DFT results

NaTl3In2Cl6 [C2/m] was studied in r2SCAN+rVV10 shifted to the HSE06 gap, where its refractive index at 589 nm (perpendicular to the bc plane) equals 2.32, its refractive index at 589 nm (along c) equals 2.36 and its refractive index at 589 nm (along b) equals 2.57.